First-principles data

## ZrP2O6F2 (P-3m1), sheet, 1 layer
HSEsol results
calculated minimum direct band gap: 6.070 eV

## CaO6Sr5 (C2/m, no. 12)
HSE06 results
calculated minimum direct band gap: 4.950 eV

## Sr3Al2O6 (tristrontium aluminate) (I4/mmm, no. 139)
HSE06 results
calculated minimum direct band gap: 3.894 eV
measured: Sr3Al2O6 (Pa-3): band gap 6.3 eV

## Cl4Cs2F2Ge (I4/mmm, no. 139), (100) surface, 10.5 Å thick film
HSEsol+SOC results
calculated minimum direct band gap: 4.573 eV